First-principles data

Al1 As1 B3 N1 P2 in Pm, No. 6 by GW (G0W0@HSE06) -> theoretical energy gap 1.21 eV
Mg3 Ni4 P4 in C2/m, No. 12, aluminum incorporated on the nickel sublattice, 1-in-12 replacement by r2SCAN -> electronic density of states near the Fermi level (within about 0.4 eV) 0.356 states/eV per atom
Co1 Cu2 O5 Si1 in C2/m, No. 12, indium incorporated on the cobalt sublattice, 1-in-4 replacement by PBEsol -> electronic density of states near the Fermi level (within about 0.4 eV) 0.465 states/eV per atom, highest spin magnetic moment among all atomic sites 2.543 Bohr magnetons
Al2 Si1 Zr1 in I4/mmm, No. 139, (100) slab, 7.7 Å slab by r2SCAN -> E_vac − EF 4.39 eV
Ga1 Ir1 Rh1 Zn1 in F-43m, No. 216, palladium incorporated on the iridium sublattice, doped with 25% palladium by r2SCAN -> electronic density of states near the Fermi level (within about 0.4 eV) 0.214 states/eV per atom
ordered Ga2.5Al1.5N3As in P3m1, No. 156 by r2SCAN -> electronic density of states near the Fermi level (within about 0.4 eV) 0.091 states/eV per atom
scheelite-type yttrium vanadate, tungsten incorporated on the vanadium sublattice, 1-in-4 replacement by v2-sregTM -> theoretical max. energy gap near EF 2.819 eV, theoretical gap between the highest occupied and lowest unoccupied levels 0.000 eV [expt.: undoped YVO4 (I41/amd): optical gap 4.0 eV (approximate absorption edge)]
As4 Au2 Ba3 Zn2 in P-3m1, No. 164, cadmium incorporated on the gold sublattice, 1-in-6 replacement by r2SCAN -> substitutional energy 0.99 eV
barium silicide (BaSi2) in R-3m, No. 166, gallium incorporated on the silicon sublattice (site 2 of 2), 1-in-16 replacement by r2SCAN -> electronic density of states near the Fermi level (within about 0.4 eV) 0.328 states/eV per atom
At1 Ba1 H2 in Cm, No. 8, bromine incorporated on the astatine sublattice (22-fold site), 1-in-8 replacement by DD-RSH-CAM -> theoretical max. energy gap near EF 4.913 eV, theoretical gap between the highest occupied and lowest unoccupied levels 4.913 eV
Mo1 Se4 Ta2 Te2 in P3m1, No. 156, neutral tantalum-site vacancy (site 1 of 2), 36-atom supercell by v2-sregTM (remark: doubtful: the cells may differ in a second way, such as a distortion that only some of them made, so their differences needn't come from the stated change) -> electronic density of states near the Fermi level (within about 0.4 eV) 0.552 states/eV per atom
MgLa2Al in P4/mmm, neutral La-on-Al antisite, 32-atom cell, from the pure elements by PBEsol -> defect formation enthalpy ΔHf 0.98 eV
NbCoP in Pnma, (100) surface, 6.1 Å film by HSEsol -> theoretical energy gap 0.00 eV
V2Ti2O7 in C2/m, (010) surface, 12.8 Å film by HSE06 (remark: doubtful: it includes the strain energy of another functional's geometry) -> specific surface energy 1.31 J/m^2
IrNi3Ge2 in Pmc21, neutral Ni vacancy (4-fold site), 24-atom cell, from the pure elements by HSE06 (remark: doubtful: it includes the strain energy of another functional's geometry) -> defect formation enthalpy ΔHf 0.81 eV
C1 Hf3 in P6_322, No. 182 by rMS-RPBEl -> volume per atom 18.0 Å3/atom
TiVS3 in P21/m, (010) surface, 9.7 Å film by HSE06 -> E_vac − EF 5.03 eV
La2 Pd1 Pt3 Sn2 in P3m1, No. 156, neutral lanthanum-site vacancy (8-fold site), 32-atom supercell by rSCAN -> electronic density of states near the Fermi level (within about 0.4 eV) 0.520 states/eV per atom
Ca2 Cu1 Ge3 Zn4 in C222, No. 21, arsenic incorporated on the germanium sublattice (4-fold site), 1-in-9 replacement by HSE06 -> electronic density of states near the Fermi level (within about 0.4 eV) 0.219 states/eV per atom
As1 Mn1 O8 Y2 in I-4m2, No. 119, neutral oxygen-site vacancy (next to 1 Mn), 36-atom supercell by PBEsol (remark: doubtful: the moment doesn't fit the electron count, so bands are partly filled on this k-mesh) -> theoretical max. energy gap near EF 1.258 eV, theoretical gap between the highest occupied and lowest unoccupied levels 0.000 eV
Br5 Ni1 Rb2 in I4mm, No. 107 by PBEsol (remark: without LO-TO splitting) -> top zone-centre optical mode 283 cm-1
BaVF6 in R-3, (11-20) surface, 7.4 Å film by WC -> highest spin magnetic moment among all atomic sites 0.926 Bohr magnetons
Ba1 Mg1 S2 in Pmmn, No. 59 by r2SCAN -> theoretical Eg (direct) 2.696 eV
Au1 Cu1 Ni2 in I-4m2, No. 119, (100) slab, 3.7 Å slab by PBEsol -> E_vac − EF 5.11 eV